{"compound": "TaCl₅ on Ru(0001) bearing a (2×2) quarter layer of O at hcp sites", "system": "coverage 0.99 per nm², intact", "method": "r2SCAN+rVV10", "q_ads (Bader, net) [e]": -0.22, "work function change upon adsorption [eV]": 0.45}
{"compound": "adsorbed COOH on β-phase Mo₂N(001) with a mixed Mo–N termination", "method": "rev-vdW-DF2", "total net Bader charge summed over the adsorbate atoms [e]": -0.83, "work function change upon adsorption at one adsorbate per 1.08 nm² [eV]": -0.02, "wavenumber of the stiffest harmonic adsorbate mode [cm-1]": 3470}
{"compound": "CH₃ adsorbed on Ir(111) with an I precoverage of 5.8 nm⁻²", "system": "1.03 nm² cell", "method": "rev-vdW-DF2", "total net Bader charge summed over the adsorbate atoms [e]": -0.17, "adsorption-induced work function change [eV]": 0.02, "wavenumber of the stiffest harmonic adsorbate mode [cm-1]": 3027}
{"compound": "adsorbed SiCl₂I on Ni/Si-terminated NiSi(111)", "method": "rev-vdW-DF2", "total net Bader charge summed over the adsorbate atoms [e]": -0.13, "work function change upon adsorption at one adsorbate per 1.16 nm² [eV]": 0.05, "wavenumber of the stiffest harmonic adsorbate mode [cm-1]": 515}
{"compound": "SiH2(NMe2)2 adsorbed on amorphous Al2O3 with 7.2 OH per nm²", "system": "coverage 0.90 per nm², intact", "method": "r2SCAN+rVV10", "remark": "one small patch, and a learned potential made the glass; the surface is metastable, as it has a lower form", "q_ads (Bader, net) [e]": 0.03, "adsorption-induced change in vacuum level, ΔE_vac [eV]": -0.89}
{"compound": "Ru(acac)3 adsorbed on hydroxylated monoclinic HfO2(-111), with 2.3 terminal OH and 2.3 bridging OH per nm²", "system": "coverage 0.57 per nm², intact", "method": "r2SCAN+rVV10", "remark": "partly dissociated, with a bond stretched by over 18%", "q_ads (Bader, net) [e]": -0.11, "adsorption-induced change in vacuum level, ΔE_vac [eV]": -1.12, "adsorbate magnetic moment, Hirshfeld spin analysis, magnitude [μ_B]": 0.94}
{"compound": "MoF₆ on hydroxylated anatase TiO₂(001) with 4.7 terminal OH per nm²", "system": "coverage 0.78 per nm², intact", "method": "r2SCAN+rVV10", "remark": "the real surface's reconstruction is left out; at best metastable, as a reacted form is lower in r2SCAN+rVV10", "q_ads (Bader, net) [e]": -0.44, "adsorption-induced change in vacuum level, ΔE_vac [eV]": 0.33}
{"compound": "Ti(CH₃NCH₂) adsorbed on the silicon-terminated (021) face of the C49 polymorph of TiSi₂ (a axis shortest, b axis longest)", "method": "rev-vdW-DF2", "total net Bader charge summed over the adsorbate atoms [e]": 0.23, "work function change upon adsorption at one adsorbate per 1.36 nm² [eV]": -0.51, "wavenumber of the stiffest harmonic adsorbate mode [cm-1]": 2956}
{"compound": "CH₄ on GaN(0001) with 75% of top Ga sites capped by NH₂ and 25% by NH₃", "system": "coverage 0.95 per nm², intact", "method": "r2SCAN+rVV10", "remark": "the slab has an unscreened polarization field", "q_ads (Bader, net) [e]": 0.00, "adsorption-induced change in vacuum level, ΔE_vac [eV]": -0.04}
{"compound": "SiH(NMe2)3 adsorbed on Si(111), with one CH3 on each top Si atom", "system": "coverage 0.87 per nm², intact", "method": "r2SCAN+rVV10", "q_ads (Bader, net) [e]": 0.00, "adsorption-induced change in vacuum level, ΔE_vac [eV]": -0.22}
{"compound": "OH adsorbed on W(110)", "method": "rev-vdW-DF2", "total net Bader charge summed over the adsorbate atoms [e]": -0.64, "work function change upon adsorption at one adsorbate per 1.14 nm² [eV]": -0.42, "wavenumber of the stiffest harmonic adsorbate mode [cm-1]": 3610}
{"compound": "atomic H adsorbed on bare CoSi2(111), ending in a Si-Co-Si trilayer", "system": "coverage 0.91 per nm²", "method": "r2SCAN+rVV10", "q_ads (Bader, net) [e]": -0.45, "work function change upon adsorption [eV]": -0.07, "adsorbate magnetic moment, Hirshfeld spin analysis, magnitude [μ_B]": 0.00}
{"compound": "atomic Cl adsorbed on α-cristobalite SiO2(101) with 4.9 F per nm²", "system": "coverage 0.61 per nm²", "method": "r2SCAN+rVV10", "q_ads (Bader, net) [e]": -0.03, "adsorption-induced change in vacuum level, ΔE_vac [eV]": 0.02, "adsorbate magnetic moment, Hirshfeld spin analysis, magnitude [μ_B]": 0.92}
{"compound": "MeSH adsorbed on 4H-SiC(0001), with one OH on each top Si atom", "system": "coverage 1.02 per nm², intact", "method": "r2SCAN+rVV10", "remark": "an idealized termination", "q_ads (Bader, net) [e]": 0.04, "adsorption-induced change in vacuum level, ΔE_vac [eV]": -0.07}
{"compound": "atomic N on beta-Si₃N₄(0001) with 6.0 NH₂/nm² and 6.0 NH/nm²", "system": "coverage 0.67 per nm²", "method": "r2SCAN+rVV10", "remark": "at best metastable, as a reacted form is lower in r2SCAN+rVV10; a bond of the surface opens", "q_ads (Bader, net) [e]": -0.95, "adsorption-induced change in vacuum level, ΔE_vac [eV]": 0.39, "adsorbate magnetic moment, Hirshfeld spin analysis, magnitude [μ_B]": 0.53}
{"compound": "cyclo[CCCH(O)CHCHCH] adsorbed on Rh(211)", "method": "rev-vdW-DF2", "total net Bader charge summed over the adsorbate atoms [e]": -0.89, "work function change upon adsorption at one adsorbate per 1.07 nm² [eV]": -0.61, "wavenumber of the stiffest harmonic adsorbate mode [cm-1]": 3058}
{"compound": "GaMe3 adsorbed on a free monolayer of WSe2", "system": "coverage 0.66 per nm², intact", "method": "r2SCAN+rVV10", "q_ads (Bader, net) [e]": -0.04, "adsorption-induced change in vacuum level, ΔE_vac [eV]": 0.09}
{"compound": "AlMe2Cl adsorbed on bare TiN(111), ending in Ti", "system": "coverage 1.08 per nm², intact", "method": "r2SCAN+rVV10", "remark": "the slab's magnetism is unchecked; the slab's magnetism is probably much exaggerated; at best metastable, as a reacted form is lower in r2SCAN+rVV10", "q_ads (Bader, net) [e]": -2.12, "work function change upon adsorption [eV]": 0.16, "adsorbate magnetic moment, Hirshfeld spin analysis, magnitude [μ_B]": 0.13}
{"compound": "SiBr/NbSi₂(101̄2) (Si-terminated)", "method": "rev-vdW-DF2", "total net Bader charge summed over the adsorbate atoms [e]": -0.31, "work function change upon adsorption at one adsorbate per 1.53 nm² [eV]": 0.07, "wavenumber of the stiffest harmonic adsorbate mode [cm-1]": 432}
{"compound": "trifluoroacetylacetone (enol) adsorbed on bare Mo(110)", "system": "coverage 0.89 per nm², intact", "method": "r2SCAN+rVV10", "q_ads (Bader, net) [e]": -1.52, "work function change upon adsorption [eV]": -0.63}
{"compound": "CHCHO adsorbate on Ni(111)", "method": "rev-vdW-DF2", "total net Bader charge summed over the adsorbate atoms [e]": -0.66, "work function change upon adsorption at one adsorbate per 0.85 nm² [eV]": -0.39, "wavenumber of the stiffest harmonic adsorbate mode [cm-1]": 2936}
{"compound": "acetic acid adsorbed on a free monolayer of MoS2", "system": "coverage 0.72 per nm², intact", "method": "r2SCAN+rVV10", "q_ads (Bader, net) [e]": -0.01, "adsorption-induced change in vacuum level, ΔE_vac [eV]": -0.11}
{"compound": "CH₂CHCH₂ on Co/Si-terminated CoSi(100) with 15.4 preadsorbed Si atoms per nm²", "system": "1.17 nm² cell", "method": "rev-vdW-DF2", "remark": "the surface itself rearranges; the layer rearranges into a higher form than its reference, and a lower one may exist", "total net Bader charge summed over the adsorbate atoms [e]": -1.78, "adsorption-induced work function change [eV]": -0.38, "wavenumber of the stiffest harmonic adsorbate mode [cm-1]": 2962}
{"compound": "atomic Si adsorbed on Si-terminated tetragonal MoSi2(112) precovered with 16.9 Si per nm²", "system": "1.24 nm² cell", "method": "rev-vdW-DF2", "remark": "the surface itself rearranges; the layer rearranges into a lower form than its reference", "total net Bader charge summed over the adsorbate atoms [e]": 0.14, "adsorption-induced work function change [eV]": 0.16, "wavenumber of the stiffest harmonic adsorbate mode [cm-1]": 279}